Calculated properties

1. CdZnBr4 (space group P2/m), on the lattice of MgZnBr4: rev-vdW-DF2 mean distance to the closest neighbouring atom 2.656 Å, mean distance between the cadmium site and the 6 closest atoms 2.756 Å
2. Ga2BC2 (space group I4/mmm): GGA-PBEsol (remark: doubtful) mean distance to the closest neighbouring atom 1.705 Å
3. Ti2CoCu (space group Pm), keeping the Zr2CoCu lattice: GGA-PBEsol mean distance to the closest neighbouring atom 2.547 Å, mean distance between the titanium site and the 7 closest atoms 2.721 Å
4. ordered W0.5Mo0.5S0.5Se1.5 (space group P3m1), under biaxial strain of +2% in the (0001) plane, other dimensions fixed: PBE+D3(BJ) mean distance to the closest neighbouring atom 2.504 Å, min. Se–1NN distance 2.534 Å, distance from Se to its farthest first-shell neighbor 2.550 Å